First-principles data

When a Cl atom (in ClF, which has no bond to the surface; bonded to F; accepting an H bond from O) of reacted ClF3 (split into ClF2 (on La) and F (on La)) on hydroxylated (0001) slab of hexagonal La$_2$O$_3$ (OH coverage: 10.0 nm⁻²) (coverage 0.83 per nm²) is calculated with HSE06 ΔSCF on r2SCAN+rVV10 geometries (remark: its lab check passed, but had no case like this; one of several forms of this termination; the surface is metastable, as it has a lower form; other products may be lower; a little less sure, as it converged slowly), the binding energy E$_b$ of the chlorine 2p3/2 level with respect to the vacuum level of the surface without adsorbates (calibrated to one measured line) is 205.06 eV.

We ran BEEF-vdW + harmonic transition-state theory on rescaled rev-vdW-DF2 geometries and vibrations on inward diffusion of N at the Sc-terminated ScSi(010) surface (axes c < a < b, the most weakly bound atom of an adsorbed layer of 5.2 N atoms/nm² (3 per cell), with the others left on the surface, from its most stable site on the surface to that up to 2.15 Å deep) (remark: not checked against measurements; a lower route may have been missed) and found that its log₁₀(k/s⁻¹) at 200 °C is 5.4, its log₁₀(k/s⁻¹) at 300 °C is 6.7 and its log₁₀(k/s⁻¹) at 400 °C is 7.6.

We ran HSE06 on r2SCAN geometries on an O atom (bonded to 5 Zn; 3.83 Å from the defect) at interstitial H (charge +1; as a hydroxyl; nearest metals Zn at 2.4 Å, Zn at 2.6 Å, Zn at 2.6 Å, Zn at 2.8 Å and Zn at 2.9 Å) in amorphous indium-zinc oxide (1:5 In:Zn) (remark: such values missed their lab check; a learned potential made the glass; includes a lasting rearrangement of the glass) and found that its ¹⁷O quadrupole coupling constant (C_Q) is 1.34 MHz.

When a Ge dangling bond (backed by two Si and one Ge) near the interface of SiO2 on relaxed Si0.25Ge0.75(001) (0.9 Å into the Si0.25Ge0.75 from interface 1, total charge 0, reaction: Ge-H + H′2 → Ge-H′ + HH′) is calculated with r2SCAN (remark: one path at one site in one model; the products have a lower arrangement; the same calculation in HSE06 missed its lab check), the FS energy vs. lone neutral passivated center and H$_2$(g) is 0.71 eV.